First-principles data

elemental silicon, substitutional copper dopant, charge 0, spin 1/2, about Cs symmetry, nucleus: Si with 1 Cu at 2.28 Å and 3 Si at 2.32 to 2.37 Å, 3.8 Å from the atom with the most spin | hybrid DFT (HSE06) (remark: not the lowest state that a search found; not HSE06's ground state; may be spin-contaminated; sensitive to the k-mesh; rough, as it's sensitive to the k-mesh; the isotropic part lacks core polarization) | principal ²⁹Si hyperfine value (smallest in size) -50.6 MHz | principal ²⁹Si hyperfine value (middle in size) -52.4 MHz | principal ²⁹Si hyperfine value (largest in size) -93.9 MHz